Computed values

Formula	Space group	Theory	Result
Ta2NbAl2	P4/mbm	PET-MAD-S 1.6 (machine-learned potential)	single-crystal elastic constant C44 136.6 GPa; Hill-averaged Poisson ratio 0.223; longitudinal wave speed cL in a polycrystal 5.588 km/s; vt (polycrystal) 3.336 km/s; Debye characteristic temperature from elastic data 428.4 K
TaIrAl	P-62m	PET-MAD-S 1.6 (machine-learned potential)	single-crystal elastic constant C44 72.48 GPa; Hill-averaged Poisson ratio 0.311; longitudinal wave speed cL in a polycrystal 4.652 km/s; vt (polycrystal) 2.438 km/s; Debye characteristic temperature from elastic data 325.6 K
As1 Bi1 Na6	P-6m2, #187	PBEsol	single-crystal elastic constant C44 8.14 GPa; Hill-averaged Poisson ratio 0.264; longitudinal wave speed cL in a polycrystal 3.356 km/s; vt (polycrystal) 1.899 km/s; Debye characteristic temperature from elastic data 207.9 K
Nb4MoGe3	I4/mcm	SevenNet-0 (machine-learned potential)	single-crystal elastic constant C44 33.41 GPa; Hill-averaged Poisson ratio 0.386; longitudinal wave speed cL in a polycrystal 5.241 km/s; vt (polycrystal) 2.257 km/s; Debye characteristic temperature from elastic data 297.2 K
Ac1 Li2 Rb1 Sb2	C2/m, #12	SevenNet-l3i5 (machine-learned potential)	single-crystal elastic constant C44 9.55 GPa; Hill-averaged Poisson ratio 0.277; longitudinal wave speed cL in a polycrystal 2.606 km/s; vt (polycrystal) 1.448 km/s; Debye characteristic temperature from elastic data 150.2 K
Co1 Cu1 Ti2	Fm-3m, #225	PBEsol	single-crystal elastic constant C44 45.66 GPa; Hill-averaged Poisson ratio 0.404; longitudinal wave speed cL in a polycrystal 5.662 km/s; vt (polycrystal) 2.274 km/s; Debye characteristic temperature from elastic data 323.9 K
Al5 Co2 Ni2 Pt1	P4/mmm, #123	MACE-MPA-0 (machine-learned potential)	single-crystal elastic constant C44 108.9 GPa; Hill-averaged Poisson ratio 0.328; longitudinal wave speed cL in a polycrystal 6.053 km/s; vt (polycrystal) 3.062 km/s; Debye characteristic temperature from elastic data 442.1 K
ordered CdS0.5Se0.5	I-42d, #122	PBEsol	single-crystal elastic constant C44 24.13 GPa; Hill-averaged Poisson ratio 0.369; longitudinal wave speed cL in a polycrystal 3.866 km/s; vt (polycrystal) 1.762 km/s; Debye characteristic temperature from elastic data 198.5 K
CoNiCu3Al5	P4mm	PET-OMat-S (machine-learned potential)	single-crystal elastic constant C44 96.39 GPa; Hill-averaged Poisson ratio 0.330
Al1 C1 O1 Y1	R-3m, #166	MACE-MPA-0 (machine-learned potential)	single-crystal elastic constant C44 92.08 GPa; Hill-averaged Poisson ratio 0.258; longitudinal wave speed cL in a polycrystal 7.920 km/s; vt (polycrystal) 4.525 km/s; Debye characteristic temperature from elastic data 627.5 K
Li2MgCoF6	R3	HSE06	single-crystal elastic constant C44 39.88 GPa; largest on-site spin moment 2.733 μB; Hill-averaged Poisson ratio 0.277; longitudinal wave speed cL in a polycrystal 6.232 km/s; vt (polycrystal) 3.460 km/s; Debye characteristic temperature from elastic data 527.9 K
ordered ZnS0.2Se0.6Te0.2	R3m, #160	MACE-MPA-0 (machine-learned potential)	single-crystal elastic constant C44 20.55 GPa; Hill-averaged Poisson ratio 0.306; longitudinal wave speed cL in a polycrystal 4.155 km/s; vt (polycrystal) 2.197 km/s; Debye characteristic temperature from elastic data 253.0 K
Fr4K2I3Cl3	P-3m1	PET-MAD-S 1.6 (machine-learned potential)	single-crystal elastic constant C44 8.33 GPa; maximum zone-centre vibrational frequency of the computational cell 135.0 1/cm; Fr2KI3–Fr2KCl3 mixing energy (P-3m1 endmembers as reference) 11.07 meV per atom; Hill-averaged Poisson ratio 0.309; longitudinal wave speed cL in a polycrystal 2.171 km/s; vt (polycrystal) 1.142 km/s
Mn8In	I4/mmm	MACE-MPA-0 (machine-learned potential)	single-crystal elastic constant C44 95.96 GPa; maximum zone-centre vibrational frequency of the computational cell 250.1 1/cm; Hill-averaged Poisson ratio 0.306; longitudinal wave speed cL in a polycrystal 5.271 km/s; vt (polycrystal) 2.788 km/s; Debye characteristic temperature from elastic data 401.6 K
Ge2 Mo1 Ti2 Zr1	P4mm, #99	PET-MAD-S 1.6 (machine-learned potential)	single-crystal elastic constant C44 59.97 GPa; Hill-averaged Poisson ratio 0.322; longitudinal wave speed cL in a polycrystal 5.452 km/s; vt (polycrystal) 2.795 km/s; Debye characteristic temperature from elastic data 364.9 K
Pb2Sn2Te3S	P4/mmm	SevenNet-0 (machine-learned potential)	single-crystal elastic constant C44 13.48 GPa; maximum zone-centre vibrational frequency of the computational cell 87.94 1/cm; Hill-averaged Poisson ratio 0.293; longitudinal wave speed cL in a polycrystal 3.333 km/s; vt (polycrystal) 1.805 km/s; Debye characteristic temperature from elastic data 187.9 K
Li2TlI3	P-4m2	r2SCAN	single-crystal elastic constant C44 5.52 GPa; Hill-averaged Poisson ratio 0.344; longitudinal wave speed cL in a polycrystal 2.297 km/s; vt (polycrystal) 1.120 km/s; Debye characteristic temperature from elastic data 114.9 K
HgZnTe2	P3m1	MACE-MPA-0 (machine-learned potential)	single-crystal elastic constant C44 14.37 GPa; Hill-averaged Poisson ratio 0.317; longitudinal wave speed cL in a polycrystal 3.058 km/s; vt (polycrystal) 1.581 km/s; Debye characteristic temperature from elastic data 163.9 K
Mn3Fe2Co2	R-3m	MEAM (force field)	single-crystal elastic constant C44 44.43 GPa; Hill-averaged Poisson ratio 0.352; longitudinal wave speed cL in a polycrystal 5.463 km/s; vt (polycrystal) 2.608 km/s; Debye characteristic temperature from elastic data 383.9 K
Hf2 Ni1 Si2	P4/mbm, #127	PET-OMat-S (machine-learned potential)	single-crystal elastic constant C44 123.2 GPa; Hill-averaged Poisson ratio 0.266; longitudinal wave speed cL in a polycrystal 5.222 km/s; vt (polycrystal) 2.947 km/s; Debye characteristic temperature from elastic data 389.1 K
Bi1 Co1 Cu1 Sn1	P3m1, #156	SevenNet-l3i5 (machine-learned potential)	single-crystal elastic constant C44 38.04 GPa; Hill-averaged Poisson ratio 0.402; longitudinal wave speed cL in a polycrystal 3.470 km/s; vt (polycrystal) 1.405 km/s; Debye characteristic temperature from elastic data 176.9 K
Ti3TaCu2	P4/mmm	PET-OMat-S (machine-learned potential)	single-crystal elastic constant C44 74.38 GPa; Hill-averaged Poisson ratio 0.349; longitudinal wave speed cL in a polycrystal 4.880 km/s; vt (polycrystal) 2.348 km/s; Debye characteristic temperature from elastic data 314.2 K
Al3 Ga3 N7 Sc1	R3m, #160	MACE-MPA-0 (machine-learned potential)	single-crystal elastic constant C44 109.4 GPa; Hill-averaged Poisson ratio 0.259
ordered Sr0.8Ca0.2O	I4/m, #87	rigid-ion Morse (force field)	single-crystal elastic constant C44 30.85 GPa; Hill-averaged Poisson ratio 0.268; longitudinal wave speed cL in a polycrystal 5.446 km/s; vt (polycrystal) 3.064 km/s; Debye characteristic temperature from elastic data 400.2 K